Simulation summary

SbMe3 adsorbed on bare Cu(111), coverage 1.14 per nm², intact by rev-vdW-DF2 → shortest bond from adsorbate Sb to surface Cu 2.73 Å